Computed values

PBEsol run on Be4CdTe5 in I-4m2, -0.8% uniaxial strain along [001] (remark: without LO-TO splitting) finished: top zone-centre optical mode = 516 cm^-1
BEEF-vdW run on Mg2NiAg in Fm-3m (remark: without LO-TO splitting) finished: top zone-centre optical mode = 266 cm^-1